{"compound": "Ir2La7Te2", "space_group": "Imm2, No. 44", "method": "r2SCAN meta-GGA", "field gradient Vzz (Ir) [×10²¹ V/m²]": 24.8, "field gradient's asymmetry (Ir)": 0.57, "quadrupole coupling size (Ir) [MHz]": 489, "highest NQR line (Ir) [MHz]": 258}
{"compound": "alpha-PtZr", "method": "r2SCAN meta-GGA", "field gradient Vzz (Pt) [×10²¹ V/m²]": 30.0, "field gradient's asymmetry (Pt)": 0.39}